Zn6P3BrCl2 in P31m; PET-OMat-S+D3(BJ) (machine-learned potential); maximum zone-centre vibrational frequency of the computational cell 402.4 cm⁻¹
SnSiGe2 in P3m1; PET-OMat-S (machine-learned potential); maximum zone-centre vibrational frequency of the computational cell 357.1 cm⁻¹; ΔE_mix vs. P3m1 SnSi3 and P3m1 SnGe3 12.19 meV per atom
Cd5PbS5Te in Cm; PET-OMat-S+D3(BJ) (machine-learned potential); maximum zone-centre vibrational frequency of the computational cell 306.5 cm⁻¹
tungsten disulfide, 2D sheet; GGA-PBEsol; maximum zone-centre vibrational frequency of the computational cell 438.3 cm⁻¹